At the TPSS level, InGa₂AsNSb in P1 (remark: doubtful: it includes the strain energy of another functional's geometry) shows a mixing enthalpy with respect to Cm InGa₂As₂Sb and Cm InGa₂N₂Sb of 11.71 meV atom⁻¹.